Computed values

Iridium diffusing by the vacancy mechanism in Ta2AlC (P6_3/mmc, no. 194) (replacing aluminum, with an aluminum-site vacancy as its partner) was studied in RPBE on r²SCAN geometries (remark: the same calculation in r2SCAN missed its lab check), where its activation energy of diffusion at a fixed vacancy concentration equals 0.85 eV.

Within HSE06 ΔSCF on r²SCAN+rVV10 geometries, a Si atom (in C3H9Si; bonded to 3 C, and to F of the surface) of reacted SiMe3Cl (split into C3H9FSi (with F from the slab, with no bond to the surface) and Cl (on In)) on fluorinated bixbyite In2O3(111), with 3.4 bridging F per nm² (coverage 0.56 per nm²) (remark: its lab check passed, but had no case like this; other products may be lower) is found to have a core-level Si 2p3/2 binding energy (from the vacuum level of the adsorbate-free surface, calibrated to one measured line) of 107.24 eV.

Within DD-r²SCAN, Sn on Hf's site next to Ta on Hf's site in monoclinic HfO2 (P21/c) (net spin 0 μB at charge +1 and 1 μB at charge 0, in a metastable form at charge 0) (remark: one charge is never the lowest (negative U); the host also self-traps holes; such values missed their lab check) is found to have an emission width at 0 K (hole capture at charge 0) of 0.53 eV.

Within r²SCAN ΔSCF, a hydroxyl's O at interstitial H (charge -1; with two electrons trapped on metals) in amorphous 2:2:1 indium-gallium-zinc oxide (remark: a learned potential made the glass; some sites may ionize in a larger cell; some sites aren't minima in HSE06; some sites include a lasting rearrangement of the glass; most sites are probably less stable than at charge +1) is found to have a scatter (1σ) of the core-level O 1s binding-energy shift (over 33 sites) of 0.49 eV.

Within r2SCAN, magnesium at an interstitial site (Mg(i)) in zinc(II) oxide (ZnO) (net charge +2 e) is found to have a distance from Mg to O (the nearest O) of 1.95 Å, a distance from Mg to O (the 2nd to 3rd nearest O) of 2.08 Å, a distance from Mg to O (the 4th to 5th nearest O) of 2.18 Å, a distance from Mg to O (the 6th nearest O) of 2.45 Å, a distance from Mg to Zn (the 2 nearest Zn) of 2.49 Å and a distance from Mg to Zn (the 3rd nearest Zn) of 2.53 Å.

Within r²SCAN+rVV10, 6-atom Fe nanocluster on adsorbate-free beta-Si3N4(0001) (energetically preferred flat adsorption geometry) (remark: its magnetic state differs between methods; the surface is metastable, as it has a lower form; the flat form isn't level) is found to have a shortest Fe-Fe distance within the cluster of 2.40 Å, a shortest distance to a surface N atom of 1.92 Å, a net Bader charge on the cluster of 3.31 e, a net Hirshfeld spin moment on the cluster of 19.6 μB and an adhesion energy against the free cluster frozen in this shape (positive if bound) of 18.63 eV.

Substitutional manganese on the magnesium site (Mn(Mg)) in MgZnO2 (Pmc2_1, no. 26) (ordered phase of the alloy, optimal growth conditions for incorporation, chemical potentials of -0.68 eV (Mn) and -2.66 eV (Mg) relative to their elemental references) was studied in r²SCAN with HSE06 band edges (remark: the host itself is unstable; the chemical potentials are unsure; not checked against measurements), where its formation energy with Fermi level at valence band top (charge +2) equals -3.11 eV, its formation energy with Fermi level at valence band top (charge +1) equals -2.09 eV, its formation energy with Fermi level at valence band top (charge 0) equals -0.13 eV and its formation energy with Fermi level in mid gap equals -0.16 eV.

Within r2SCAN, an H atom (neighbours Ga at 1.68 Å (which has 4 O), Ga at 1.93 Å (3 O); nearest O at 2.58 and 2.60 Å) at an O vacancy holding one H (charge 0; as H on metal; the missing O was bonded to 3 Ga; nearest metals Ga at 1.7 Å, Ga at 1.9 Å, Ga at 2.2 Å, Ga at 3.0 Å and Zn at 3.4 Å) in amorphous InGaZnO4 (cooled at 3 K/ps) (remark: a learned potential made the glass; this form is never the stable one in HSE06) is found to have a net s spin on the atom (in its PAW sphere) of 0.043 electrons.

The band of the O-H stretch of hydrogen-bonded OH bonded to Si (the higher in wavenumber of 2 such; one mode per cell) at the reacting site before the step O-H* + SiMe3(NEt2) → O-SiMe2(NEt2)* + CH4 on amorphous SiO2 with 4.1 OH per nm² (1.5 nm² cell) was studied in rev-vdW-DF2 (remark: one small patch, and a learned potential made the glass), where its mean length of the stretching bonds equals 0.985 Å.

Within transition-state theory on r²SCAN+rVV10, the reaction Si-O + HF → Si-F + H-O of one molecule with one Si-O bond in La2Si2O7 in the amorphous state (single site chosen for a low-energy product: bond length 1.64 Å, Si under attack bound to 4 O, departing O bound to 1 Si and 2 La with angles of 96° and 108° to that bond) (remark: not checked against measurements; a learned potential made the glass; other bonds change too; the highest of 2 saddles; includes the molecule's move from another atom, where it may react more easily; rough, as the saddle's unstable mode wasn't resolved; a higher saddle may lie on the way; no tunnelling or back reaction) is found to have a log10 of the prefactor in s⁻¹ (including the zero-point term, 25 °C) of 11.2, a log10 of the prefactor in s⁻¹ (including the zero-point term, 400 °C) of 11.8 and a log10 of the prefactor in s⁻¹ (including the zero-point term, 900 °C) of 12.0.

Within PBEsol on HSE06 geometries, substitutional rhodium on the zirconium site (Rh(Zr)) in monoclinic zirconium oxide (charge 0, spin 1/2, about C1 symmetry, nucleus: O with 1 Rh at 2.08 Å and 3 Zr at 2.18 to 2.30 Å, 2.08 Å from the atom with the most spin) is found to have an isotropic ¹⁷O hyperfine coupling a of -4.46 MHz, an axial ¹⁷O hyperfine coupling b (A∥ = a + 2b) of -6.59 MHz, a quadrupole coupling eQVzz/h of ¹⁷O of -3.48 MHz and a net spin on the atom (in its Voronoi cell) of 0.039 electrons.

SiCl3OC(CH3)(CHC(CH3)(O))(ads) → acac(ads) + SiCl3(ads) on CoSi2(110) (Co/Si-terminated) (acac: acetylacetonate) was studied in harmonic transition-state theory on optB88-vdW//rev-vdW-DF2 (remark: the same calculation in rev-vdW-DF2 missed its lab check on barriers; only an estimate, as no saddle converged), where its log10 of the backward rate constant in s⁻¹ (300 °C, per site at unit coverages) equals 2.2 and its log10 of the reaction probability per collision from the gas (300 °C) equals 0.0.

A Zn atom (bonded to 4 O; 3.52 Å from the defect) at interstitial H (charge -1; as H on metal; nearest metals Zn at 1.7 Å, In at 1.8 Å, In at 2.8 Å, In at 2.8 Å and Ga at 3.4 Å) in amorphous In-Ga-Zn oxide (In:Ga:Zn = 3:1:2) was studied in r2SCAN (remark: such values missed their lab check; a learned potential made the glass; usually not the lowest form at this charge), where its quadrupole coupling C_Q of ⁶⁷Zn equals -17.3 MHz and its field-gradient asymmetry η equals 0.12.

aqueous Si-Br bond hydrolysis in the halogen-etched Si model cluster Si(SiH3)3-Br (no extra explicit H2O, [etchant] = 1 M, direct route, no adduct) was studied in PBE0-D3(BJ)/SMD//B3LYP-D4 (remark: this method missed its lab check; the change with temperature is unreliable; rough, as its top isn't a saddle), where its log10 of the Eyring rate per bond in s⁻¹ (80 °C, in pure water) equals -4.7 and its log10 of the Eyring rate per bond in s⁻¹ (160 °C, in pure water) equals -2.2.

HCOO on Ru(0001) with 2.9 TMM nm⁻² preadsorbed (1.02 nm² cell, tmm: trimethylenemethane) was studied in RPBE//rev-vdW-DF2 (remark: the same calculation in rev-vdW-DF2 missed its lab check on clean surfaces), where its formation energy (against H2O(g), CH4(g) and H2(g)) equals 2.41 eV and its change in adsorption energy from the clean surface (positive if weaker) equals 0.84 eV.

Within r2SCAN, a Ga atom (bonded to 4 O and 1 H; to 4 O without the defect; 1.64 Å from the defect) at an O vacancy holding two H (charge 0; as two H on metals; the missing O was bonded to 2 Ga and 1 Zn; nearest metals Ga at 1.6 Å, Ga at 2.1 Å, Zn at 2.1 Å, Ga at 3.2 Å and In at 3.5 Å) in amorphous 10:1:1 indium-gallium-zinc oxide (remark: not checked against measurements; a learned potential made the glass; includes a lasting rearrangement of the glass; with the core hole its sign may differ) is found to have an initial-state Ga 1s binding-energy shift (relative to its element's mean in the defect-free film) of 0.01 eV and an initial-state Ga 1s binding-energy shift (relative to the same atom without the defect) of 0.29 eV.

Within ωB97X-D3(BJ), the gas-phase reaction PtF6 + H2O2 → Pt(OOH)F5 + HF (remark: a species has a lower, rearranged form) is found to have a Pt-O distance (new bond in the first product) of 2.06 Å, a Pt-O Mayer bond order (new bond in the first product) of 0.50 and a Hirshfeld charge on the Pt in the first product of 0.88 e.

Within r2SCAN, V_O with added H near the a-La2O3/a-SiO2 interface (2.4 Å into the a-La2O3 from interface 1) (remark: one site in one model; a lower structure may be missing; the passivant doesn't stay bonded at the defect; an unsure charge correction; its depth differs with its charge; not checked against measurements) is found to have a binding energy (positive if bound) relative to interstitial H 5.5 Å into the amorphous La2O3 (Fermi level at the VBM of amorphous La2O3) of 0.16 eV.

Within r²SCAN+rVV10, the etch step *Y + *OH + HCl(g) + H2O(g) → *Y-Cl + H2O(g) + H2O(g) (HCl turning OH into H2O, with H2O as the proton's relay) on hydroxylated bixbyite Y2O3(111), with 3.1 bridging OH per nm² (surface unit cell of 1.94 nm²) is found to have a zero-point correction to the activation barrier (from the adsorbed state) of -0.09 eV, a zero-point correction to the transition-state energy (relative to the separated reactants) of 0.07 eV, a zero-point correction to the co-adsorption energy of both molecules before reaction of 0.16 eV and a zero-point correction to the reaction energy (from the separated reactants to the separated products) of 0.08 eV.

A vacancy–gallium defect pair (V(Al)–Ga(Al)) in aluminium nitride (AlN) (charge 0, spin 3/2, about Cs symmetry, nucleus: Al with 4 N at 1.87 to 1.89 Å, 1.88 Å from the atom with the most spin, mean of 2 alike) was studied in HSE06 (remark: the isotropic part lacks core polarization), where its principal ²⁷Al hyperfine value (smallest in size) equals -6.48 MHz, its principal ²⁷Al hyperfine value (middle in size) equals -7.73 MHz and its principal ²⁷Al hyperfine value (largest in size) equals -7.94 MHz.

A vacancy of O next to interstitial H in ZrSiO4 (I41/amd) (charge -2, spin 1/2, about C1 symmetry, nucleus: O with 1 Si at 1.62 Å and 2 Zr at 2.19 to 2.21 Å, 3.71 Å from the atom with the most spin) was studied in HSE06, where its net p spin on the atom (in its PAW sphere) equals 0.007 electrons.

an Ag monomer at a close-packed step on Ir(100) was studied in transition-state theory on RPBE with r²SCAN+rVV10's prefactor (remark: the same calculation in r2SCAN+rVV10 missed its lab check on barriers), where its rate per path of descending the step by a hop (25 °C) equals 5700 s⁻¹, its rate per path of descending the step by a hop (100 °C) equals 310000 s⁻¹, its rate per path of descending the step by a hop (250 °C) equals 2.9e+07 s⁻¹ and its rate per path of descending the step by a hop (400 °C) equals 3.7e+08 s⁻¹.

F on C's site next to vanadium (V, which isn't a vacancy) on Si's site in 4H-SiC (P63mc) (4H polytype, charge -1, spin 3/2, on the hexagonal site of Si and the quasi-cubic site of C, about Cs symmetry) was studied in DD-PBE0 on HSE06 geometries, where its net spin on all the C atoms equals 0.23 electrons, its net spin on all the F atoms equals 0.07 electrons, its net spin on all the Si atoms equals 0.51 electrons and its net spin on all the V atoms equals 2.18 electrons.

A C atom (in a molecule with no bond to the surface; bonded to 3 H and O) of intact adsorbed Hf(MeCp)2Me(OMe) on hydroxylated α-Al2O3(0001), with 15.3 bridging OH per nm² (coverage 0.73 per nm²) was studied in r²SCAN ΔSCF on r²SCAN+rVV10 geometries (remark: its lab check passed, but had no case like this), where its core-level C 1s binding energy (from the vacuum level of the adsorbate-free surface, calibrated to one measured line) equals 290.60 eV.